Computed values

- monoclinic In₃GaTeSe₃ in Pm, #6, Pm configuration, 28% heteroatomic pairs: HSE06+D3(BJ) (remark: doubtful: it includes the strain energy of another functional's geometry) energy measured from that of the Pm ordering with an unlike-pair fraction of 39% -0.168 meV per atom